According to RPBE//r2SCAN+rVV10, the etch step (*O)3Si(OH) + H2O(g) + H2O(g) → (*O)2Si(OH)2 + *OH + H2O(g) (H2O breaking the Si-O back bond, with a second H2O as the proton's relay) on amorphous SiO2 (4.1 OH/nm²) (at a site where one Si atom starts bonded to O at 1.59, O at 1.61, O at 1.64, O at 1.65 Å, 1.45 nm² cell) (remark: not checked against measurements; a better way to the gas may need less; one patch of a glass that a learned potential made; one site of one small amorphous model; the surface is metastable, as it has a lower form) has a product desorption energy of 0.25 eV. At the HSE06-D3(BJ)//r2SCAN+rVV10 level, the etch step (*Si)SiF3 + F2(g) → *SiF + SiF4(g) (F2 breaking the last Si-Si back bond; once the site has reacted with 2 F2) on F-terminated Si(111) with one F per top-layer Si atom (1.15 nm² cell) (remark: not checked against measurements; a better way to the gas may need less; an adsorbed atom starts beneath the surface; other bonds change too; the product probably lies well above its usual form) shows a product desorption energy of 0.34 eV. At the HSE06-D3(BJ)//r2SCAN+rVV10 level, the reaction O-H* + ZrCp(NMe2)3 → O-Zr(C5H5)(NMe2)2* + HNMe2 (first ligand exchange) on hydroxylated m-HfO2(001) (7.6 bridging OH nm⁻²) (1.06 nm² cell) (remark: not checked against measurements; includes a rearrangement after desorption) shows a desorption energy of the gaseous product of -0.32 eV.